DFT results

Compound  Symmetry  Theory  Lowest zone-centre optic mode frequency (negative when imaginary) [cm⁻¹]
orthorhombic BaMgAuGa2  Imm2, #44  PBEsol  64.95
monoclinic Fe2Pt2Ni3  C2/m, #12  EAM (force field)  74.23